DFT results

Within HSE03, Fe2 P2 Ta1 V1 (Pmn2₁, orthorhombic) is found to have a computed energy band gap of 0.00 eV.

the Pb3 Se4 Sn1 (100) surface (I4/mmm, tetragonal) (thickness t = 12.1 Å) was studied in HISS (remark: doubtful: it includes the strain energy of another functional's geometry), where its specific surface energy equals 0.13 J m-2.

Within vdW-DF2, a neutral Y-site vacancy (V(Y)) in Al1 Y2 Zn1 (P4/mmm, tetragonal) (cell size N_atoms = 32) is found to have a density of states within about 0.4 eV of the Fermi energy of 0.742 states/eV per atom.

Ag2 Ni1 Zn5 (I4/mmm, tetragonal) was studied in MACE-MPA-0 (machine-learned potential) (remark: doubtful: it relaxed to a cell whose proportions differ from the given one's by over 8%), where its mean atomic volume equals 14.7 Å3/atom.

the Ni1 Sn5 Y3 (101̄0) surface (P6̄2m, hexagonal) (thickness t = 13.3 Å) was studied in DFT (PBEsol), where its specific surface energy equals 0.65 J m-2.

As6 Cs2 K1 Rb1 (Fmm2, orthorhombic) was studied in HSE06 hybrid DFT, where its computed energy band gap equals 0.89 eV.

Within DFT (PBEsol), the (001) surface of YAuSi (Pnma) (15.4 Å film) is found to have a specific surface energy of 1.74 J m-2.

Se4 Sn2 Te2 Zr1 (Cm, monoclinic) was studied in rev-vdW-DF2, where its mean atomic volume equals 28.6 Å3/atom.

SrCd2Ge2 (I4/mmm) was studied in HISS, where its computed energy band gap equals 0.00 eV.

A (100) film of Ag1 Ga1 S4 Zn2 (thickness ≈ 11 Å, indexed as {110} in the underlying tetragonal cell, Se substituted for the outermost S) was studied in HSE06 hybrid DFT, where its EA equals 4.19 eV.

N at the O position (N(O)) (site 2 of 2) in Al1 O6 Sc2 V1 (R3, rhombohedral) (16.7% N doping) was studied in PBEsol+U, where its net μ_spin per cell equals 1 μB and its largest local spin magnetic moment μ_spin equals 0.728 μB.

Cu1 In1 S1 Te1 (P1, triclinic) was studied in DFT (PBEsol), where its ρ equals 5.657 g/cm³, its avg. NN distance r_NN equals 2.403 angstrom, its unit cell dimension a equals 7.124 angstrom, its lattice constant b equals 7.132 angstrom, its lattice parameter c equals 8.267 angstrom and its mean nearest-neighbour (NN) distance of tellurium for a coordination number of 4 equals 2.692 angstrom.

A neutral Ga vacancy (next to 6 Ga, 3 Hf and 3 V) in HfV3Ga2N2 (P3m1) (32-atom cell) was studied in HSE06 hybrid DFT, where its density of states within about 0.4 eV of the Fermi energy equals 0.479 states/eV per atom.

Cd at the Zn position (Cd(Zn)) (4-fold site) in Hf1 O4 Zn2 (Imma, orthorhombic) (1 out of 8) was studied in DD-PBE0, where its computed largest E_g near the Fermi energy equals 4.157 eV and its computed ε(lowest unoccupied) − ε(highest occupied) equals 4.157 eV.

Na at the Sr position (Na(Sr)) in ordered Sr₀.₅Ca₀.₅Ga₂ (F4̄3m, cubic) (25% Na doping) was studied in HSE06 hybrid DFT, where its density of states within about 0.4 eV of the Fermi energy equals 0.394 states/eV per atom.

the As1 Ba1 Tl1 (112̄0) surface (P3m1, trigonal) (thickness t = 9.2 Å) was studied in MGGAC, where its EA equals 2.53 eV.

Within SevenNet-0 (machine-learned potential), Ca6 S1 Se3 Te2 (C2/m, monoclinic) is found to have a mean atomic volume of 28.3 Å3/atom.

the Ag1 La1 Zn2 (110) surface (Fm3̄m, cubic) (thickness t = 12.1 Å) was studied in HSE06 hybrid DFT, where its E_vac − E_F equals 3.13 eV.

Within HSE06 hybrid DFT, the (10-10) surface of MgSc3In2 (P-3m1) (8.6 Å film) is found to have a density of states within about 0.2 eV of the Fermi energy of 0.690 states/eV per atom.

Cu1 Sb3 Ti5 (P6₃/mcm, hexagonal) was studied in PBEsol+DMFT, where its maximum dynamically screened moment of a d shell in the paramagnetic state equals 0.177 μB and its maximum instantaneous local moment of a d shell equals 1.694 μB.

Ca at the Na position (Ca(Na)) in Na2 O4 Rb2 Th1 (C2/m, monoclinic) (1 out of 6) was studied in DFT-LDA (remark: doubtful: it includes the strain energy of another functional's geometry), where its energy of substitution equals -1.46 eV.

Within r2SCAN meta-GGA, YIrBi (P-62m) is found to have a unit cell dimension a of 7.612 angstrom, a lattice parameter c of 4.017 angstrom, a ρ of 12.11 g/cm³, an avg. NN distance r_NN of 2.896 angstrom and a minimum atomic pair distance r_min of 2.824 angstrom.

Ag at the Cd position (Ag(Cd)) (site 1 of 3) in Cd3 Mg2 S6 Zn1 (P3m1, trigonal) (1 out of 12) was studied in r2SCAN+rVV10 (remark: doubtful: the moment doesn't fit the electron count, so bands are partly filled on this k-mesh), where its net μ_spin per cell equals 0.804 μB and its largest local spin magnetic moment μ_spin equals 0.168 μB.

Nb3 Se1 (Pm3̄n, cubic) was studied in DFT (PBEsol), where its highest Γ-point phonon frequency of the simulation cell equals 296.9 cm⁻¹, its ν_VRH equals 0.300, its polycrystalline longitudinal elastic wave velocity v_l equals 5.694 km s⁻¹, its polycrystalline transverse sound velocity equals 3.043 km s⁻¹ and its Debye temperature derived from elastic moduli equals 397.6 K.

the Ca1 Ga1 Ni2 (112̄0) surface (P6₃/mmc, hexagonal) (thickness t = 10.2 Å) was studied in r2SCAN+rVV10, where its specific surface energy equals 1.61 J m-2.

the C2 Hf3 Sn2 Zr1 (112̄0) surface (P3m1, trigonal) (thickness t = 8.3 Å) was studied in r2SCAN meta-GGA, where its E_vac − E_F equals 3.66 eV.

Within GAM, O at the N position (O(N)) in Mo3 N6 Ti1 Zr2 (P312, trigonal) (1 out of 18) (remark: doubtful: it includes the strain energy of another functional's geometry) is found to have an energy of substitution of -2.06 eV.

Ta2 Ti1 W8 (C2/m, monoclinic) was studied in MACE-MPA-0 (machine-learned potential), where its mean atomic volume equals 16.4 Å3/atom.

The (010) surface of Ga4AlAsSb4 (Cm) (8.5 Å film) was studied in HISS, where its computed energy band gap equals 1.52 eV.

Within MVS, the (001) surface of RuPS (P21/c) (5.4 Å film) is found to have an E_vac − E_F of 5.21 eV.

Within HSE06 hybrid DFT, the Al3 Fe1 Mn2 (110) surface (P4/mmm, tetragonal) (thickness t = 6.0 Å) is found to have a computed energy band gap of 0.00 eV.

Within r2SCAN+SOC, Re at the Pt position (Re(Pt)) (site 1 of 2) in D024 TiPt₃ (P6₃/mmc, hexagonal) (1 out of 24) (remark: doubtful: the average over energy may be far from the value at the Fermi level itself, and can even change the other way) is found to have a density of states within about 0.4 eV of the Fermi energy of 0.478 states/eV per atom.